Calculated properties

Task: estimate the PBEsol result for the band of the rock of NH2 bonded to Si (5 modes per cell) at the reacting site before the step Mo(CO)6 → Mo(CO)5* + CO on β-Si₃N₄(0001) covered with NH₂ (6.0 nm⁻²) and NH (6.0 nm⁻²) (supercell cross-section 1.5 nm²) (remark: not checked against measurements; rough, from few k-points).
Answer: infrared band strength per cell, summed over the two in-plane axes 800 km/mol

Q: What does r2SCAN+rVV10 give for the band of the Si-O stretch of OH bonded to Hf and Si (one mode per cell) at the reacting site after the step O-H* + HfCl4 → O-HfCl3* + HCl on Si(100)-(2×1) with 0.5 ML OH and 0.5 ML H (one of each on every dimer, OH all on one side of the row) (supercell cross-section 1.2 nm²) (remark: not checked against measurements; the product may have lower forms)?
A: The per-cell infrared absorption intensity for light polarized normal to the surface is 34 km/mol.

Q: What does rev-vdW-DF2 give for the band of the rock of CH3 bonded to C (mixed with the C-C stretch of CH bonded to two C and Pt; the lower in wavenumber of 2 such; one mode per cell) at the reacting site after the step Pt(MeCp)Me3 → Pt(MeCp)Me2* + Me* on Ru(0001), with a quarter layer of O in hcp hollows (2×2) (supercell cross-section 1.0 nm²) (remark: not checked against measurements; the product may have lower forms)?
A: The per-cell infrared absorption intensity for light polarized normal to the surface is 0.0 km/mol.

Q: What does rev-vdW-DF2 give for the band of the bend of OH bonded to Si (mixed with the Si-O stretch of OH bonded to Si; the higher in wavenumber of 2 such; one mode per cell) at the reacting site before the step O-SiH2I* + H2O → O-SiH2(OH)* + HI (earlier: SiH2I2 binds at O-H and loses I as HI) on α-cristobalite SiO2(101) with 4.9 single silanols per nm² (1.6 nm² cell) (remark: not checked against measurements)?
A: The per-cell infrared absorption intensity for light polarized normal to the surface is 130 km/mol.